DFT results

CoPt2Ni2 in I4mm, neutral Co-on-Ni antisite (next to 4 Co, 4 Ni and 4 Pt), 25-atom cell / DFT (PBEsol) / electronic DOS in a window of about ±0.4 eV centered on the Fermi energy: 1.294 states/eV per atom / spin polarization near E_F: -44.82 % / total magnetic moment per cell: 19.75 μB / max. atomic spin moment m_s: 1.882 μB
orthorhombic Mo₅Ta₄ in Fmmm, orthorhombic / DFT (PBEsol) / electronic DOS in a window of about ±0.4 eV centered on the Fermi energy: 0.607 states/eV per atom